At the scalar-relativistic r2SCAN level, an isolated pair of neutral Ar and Kr atoms (lowest electronic state found, spin-unrestricted) shows an excess of α over β electrons at an interatomic distance of 1.8 Å of 0.00, an excess of α over β electrons at an interatomic distance of 2 Å of 0.00, an excess of α over β electrons at an interatomic distance of 2.2 Å of 0.00, an excess of α over β electrons at an interatomic distance of 2.4 Å of 0.00, an excess of α over β electrons at an interatomic distance of 2.6 Å of 0.00 and an excess of α over β electrons at an interatomic distance of 2.8 Å of 0.00.
At the scalar-relativistic MP2 level, a pair of neutral O and Ge atoms in vacuum (lowest electronic state found, spin-unrestricted) (remark: unlike r2SCAN's) shows an excess of α over β electrons at an interatomic distance of 0.5 Å of 0.00.